Computed values

Formula; Space group; Case; Theory; Remark; Hole mass (harmonic mean over directions) [m_e]
orthorhombic ZrGe3O8; C222, No. 21; -; GLLB-SC; -; 2.695
rhombohedral ordered Mg0.5Zn0.5O; R3m, No. 160; -2.25% biaxial strain parallel to (10-10); PBE; doubtful; 0.759
monoclinic Mg3Al2N4; C2/c, No. 15; +1% biaxial strain parallel to (100); PBE; doubtful; 0.715
monoclinic Pb4SnTe5; C2/m, No. 12; -; mBJ; doubtful; 0.108